ZnO (space group P63mc) doped with 2.6×10²¹ cm⁻³ Lu (6.25% of the Zn sublattice), periodic array of neutral dopants, at the undoped r2SCAN lattice, no spin-orbit coupling | r2SCAN (remark: the same calculation in HSE06 missed its lab check) | Burstein–Moss shift of the undoped host at the same electron concentration in the rigid-band approximation: 1.998 eV | optical effective mass for the same electron doping modeled by a rigid Fermi-level shift in the undoped host: 0.584 m_0 | unscreened plasmon energy of the undoped host at matched electron density in the rigid-band approximation (RBA): 2.50 eV
(2×1)-reconstructed Si<sub>0.5</sub>Ge<sub>0.5</sub>(100) with each dimer atom capped by one H, SiH4 adsorbed, 1.22 nm² cell | rev-vdW-DF2//r2SCAN+rVV10 (remark: not checked against measurements; one random arrangement of the alloy) | E<sub>ads</sub> of the molecule (negative = bound): -0.20 eV
diffusion of the Al vacancy in bulk CsCl-type IrAl | RPBE (remark: not checked against measurements) | migration barrier E<sub>m</sub>: 2.22 eV
clean monoclinic ZrO<sub>2</sub>(-111), ordered monolayer of the phosphonic acid C4H11O3P (R-PO(OH)2 → RPO3H* + H*, R = butyl, H* on a surface anion), 4.51 molecules per nm², 2 per cell | optB88-vdW on rev-vdW-DF2 geometries (remark: not checked against measurements; a proton has passed between the heads, so the equation gives their average form) | energy of reaction per attached molecule starting from the unfunctionalised substrate and the gas (negative if downhill): -3.10 eV
gas-phase ion-pair formation e⁻ + ZnEt(nBu) → Zn(nBu)⁺ + C2H5⁻ + e⁻ | ωB97M-V//ωB97X-D3(BJ) (remark: not checked against measurements) | thermodynamic energy threshold E<sub>thr</sub> at 0 K: 9.85 eV
Al substituting for Ni at the asymmetric 35.4° grain boundary (1 -4 1)/(-11 -4 5) (Σ27) in CsCl-type NiAl, lowest arrangement found, 3.83 antisite atoms per nm² | RPBE (remark: not checked against measurements) | average segregation energy per antisite atom relative to a substitutional site in bulk NiAl (negative if bound): -1.31 eV
formation of Ta(NH<sub>3</sub>)* and (CH<sub>3</sub>)<sub>3</sub>CNH* from Ta((CH<sub>3</sub>)<sub>3</sub>CNH)(NH<sub>3</sub>)* on the N-terminated (10-11) facet of ε-phase TaN | harmonic transition-state theory on rev-vdW-DF2 (remark: this method missed its lab check on barriers) | log10(k<sub>1</sub>/s⁻¹), forward step, T = 200 °C: 3.4 | log10(k<sub>1</sub>/s⁻¹), forward step, T = 300 °C: 5.1 | log10(k<sub>1</sub>/s⁻¹), forward step, T = 400 °C: 6.3 | log10 of the site-normalized backward rate constant in s⁻¹ at unit coverages, 300 °C: 4.9
OH-terminated α-cristobalite SiO<sub>2</sub>(101) with 4.9 single Si-OH groups per nm², band of the bend of OH bonded to Hf and Si (mixed with the bend of OH bonded to Si; motion of the slab's own bonds; 2 modes per cell) at the reacting site before the step Hf-O-H* + SiH3(NiPr2) → Hf-O-SiH3* + HNiPr2 (earlier: HfCl4 binds at O-H and loses Cl as HCl, then H2O replaces the grafted group's Cl with OH, releasing HCl (three times)), 1.6 nm² cell | r2SCAN+rVV10 (remark: such values missed their lab check in r2SCAN+rVV10) | intensity-weighted average harmonic wavenumber: 1005 cm-1
bare anatase TiO2(101), ordered monolayer of the sulfonic acid C6H6O3S (R-SO3H → RSO3* + H*, R = phenyl, H* on a surface anion), 2.58 molecules per nm², 1 per cell | rev-vdW-DF2 (remark: this kind of calculation missed its lab check) | monolayer thickness d between the uppermost atoms of the uncoated substrate and of the molecules, neglecting H: 5.5 Å
the reaction CH3C(CH3)NCCHN* → CH3C(CH2)NCCHN* + H* on Co/Si-terminated CoSi(100) | RPBE//rev-vdW-DF2 (remark: not checked against measurements) | Δ<sub>r</sub>E for separately adsorbed species: 0.29 eV
2-atom Mo cluster on Ru(0001), with a full layer of H in fcc hollows, lowest form found, including any reaction with the surface | PBEsol (remark: the same calculation in r2SCAN+rVV10 missed its lab check; it reacts with the surface, and a lower structure may well be missing) | energy gain per atom on clustering of isolated adatoms (positive if clustering is favourable): 0.71 eV | E<sub>form</sub> per atom (vs. bulk metal): 1.86 eV | E<sub>b</sub> = (E<sub>slab</sub> + n E<sub>atom</sub> − E<sub>cluster</sub>/slab)/n: 5.25 eV
single Zn atom on suspended graphene with a hexavacancy (one C6 ring missing) whose 6 rim atoms are each saturated with one H | r2SCAN+rVV10 (remark: not checked against measurements) | energy barrier for passing through the monolayer from the landing site: 1.94 eV
missing oxygen atom in amorphous In-Ga-Zn oxide with In, Ga and Zn in the atomic ratio 1:2:1, 171-atom sample no. 3 | HSE06 (relaxed in HSE06) + transition-state theory with r2SCAN prefactors (remark: a learned potential made the glass; not checked against measurements; the highest saddle's energy is only estimated; corrected for the glass's own relaxation) | activation energy E<sub>a</sub> for diffusion of the defect with charge +2 between 100 and 400 °C: 1.55 eV | base-10 logarithm of the diffusivity prefactor D<sub>0</sub> in cm²/s in the +2 charge state, 100–400 °C: -2.0
monoclinic HfO<sub>4</sub>Zr (Pc, No. 7), nitrogen interstitial defect, polar orthorhombic phase, Hf and Zr in alternate (001) planes, charge +2, spin 1/2, about C1 symmetry, nucleus: O with 2 Zr at 2.06 to 2.18 Å and 1 Hf at 2.09 Å, 2.49 Å from the atom with the most spin | DD-PBE0 on HSE06 geometries | Fermi contact hyperfine coupling a<sub>iso</sub> of ¹⁷O: -5.92 MHz | oxygen-17 anisotropic hyperfine constant b, defined by A∥ = a + 2b: -3.31 MHz | ¹⁷O C<sub>Q</sub>: 1.91 MHz | site spin magnetisation (Voronoi-cell integration): 0.018 electrons
gas-phase reaction LaCp2(NHMe) → LaCp2 + NHMe | a collision-limit estimate on PBE0-D3(BJ) (remark: not checked against measurements) | log10 k<sub>∞</sub> (s⁻¹), upper bound, 200 °C: -20.1 | log10 k<sub>∞</sub> (s⁻¹), upper bound, 300 °C: -13.4 | log10 k<sub>∞</sub> (s⁻¹), upper bound, 400 °C: -8.8
AlN(0001) with 0.75 ML NH<sub>2</sub> + 0.25 ML NH<sub>3</sub> on the surface Al atoms, aniline adsorbed, 1.00 nm² cell, gas at 10 Pa | transition-state theory on optB88-vdW//r2SCAN+rVV10 (remark: not checked against measurements; the polar slab has an unscreened field) | log10 of the fractional coverage of physisorbed or chemisorbed intact molecules in equilibrium with the gas at 250 °C, not counting reactions: -6.2
dissociation of adsorbed HN(CH<sub>3</sub>)<sub>2</sub> into N(CH<sub>3</sub>)<sub>2</sub>* and H* on Al-terminated θ-CuAl<sub>2</sub>(001) | rev-vdW-DF2 (remark: not checked against measurements) | Δ<sub>r</sub>E for separately adsorbed species: 0.08 eV
gas-phase reaction Ru(EtCp)2 + HF → Ru(EtCp)F + EtCpH | r2SCAN-D4//PBE0-D3(BJ) (remark: not checked against measurements; the saddle lies below the separated products; the barrier from the reactants' complex may be much higher) | single-step enthalpy barrier at 298 K from separated reactants: 135.5 kJ/mol
gaseous Ir(SiH3), name: (silyl)iridium | binary-encounter-Bethe (BEB) theory on Hartree-Fock orbitals with an ωB97M-V threshold (remark: not checked against measurements; Hartree-Fock's electronic state may differ from DFT's) | total electron ionization cross section at 10 eV: 0.214 Å² | total electron ionization cross section at 12 eV: 1.02 Å² | total electron ionization cross section at 15 eV: 2.96 Å² | total electron ionization cross section at 20 eV: 5.75 Å² | total electron ionization cross section at 30 eV: 9.12 Å² | total electron ionization cross section at 50 eV: 11.2 Å²
Zn at the Σ19 (116)[1-10] symmetric tilt grain boundary in bcc Mo, one solute atom per 0.61 nm² | r2SCAN (remark: not checked against measurements) | surface segregation energy from a substitutional site in bulk Mo, solute left at its as-cleaved site (negative if bound): -1.78 eV
uncovered Ir(111) surface, reaction MoOCl4 → MoOCl3* + Cl* (dissociative adsorption), 1.02 nm² cell | r2SCAN+rVV10 (remark: the saddle covers only a later part of the step) | q<sub>B</sub>(reacting Ir, TS): -0.23 e | q<sub>B</sub>(reacting Mo, TS): 1.90 e | q<sub>B</sub>(reacting Cl, TS): -0.44 e
bare non-crystalline InGaZnO<sub>4</sub>, surface Zn atom (bonded to H and 3 O; 1.6 Å below the adsorbate-free surface's top heavy atom) beside intact adsorbed SiH3(NiPr2), coverage 0.86 per nm² | HSE06 ΔSCF on r2SCAN+rVV10 geometries (remark: its lab check passed, but had no case like this; one small patch, and a learned potential made the glass; partly dissociated, with a bond stretched by over 18%; at best metastable, as a reacted form is lower; a bond of the surface opens) | Zn 2p3/2 BE shift from the substrate signal: 0.07 eV
gas-phase dissociative ionization e⁻ + GaMe(Me-amd) → GaMe + Me-amd⁺ (rearranged) + 2 e⁻, Me-amd: N,N'-dimethylacetamidinato | r2SCAN-D4//ωB97X-D3(BJ) (remark: not checked against measurements) | thermodynamic energy threshold E<sub>thr</sub> at 0 K: 10.60 eV
Si(100)-p(2×2) (clean, buckled dimers), Zr atom (bonded to 3 N and 5 C, and to Si of the surface) of intact adsorbed ZrCp(NMe2)3, coverage 0.85 per nm² | PBEsol ΔSCF on r2SCAN+rVV10 geometries (remark: its lab check passed, but had no case like this; partly dissociated, with a bond stretched by over 18%; its calibration, in a metal, may not carry over; less sure, as electrons probably drifted into a level that the hole pulls down; less sure for a transition metal in a compound) | Zr 3d5/2 XPS peak position on a binding-energy scale zeroed at the adsorbate-free surface's vacuum level and calibrated with one measured line: 185.95 eV